First-principles data

Crystal, Space group, Functional, Result
Al3PAs2, #119, DFT (PBEsol), min. optical phonon freq. at Γ (imag. as negative) 88.37 1/cm
CSi3, #156, r2SCAN meta-GGA, electronic density of states near the Fermi level (within about 0.2 eV) 0.182 states/eV per atom; avg. Fermi velocity v_F 5.007 10⁵ m/s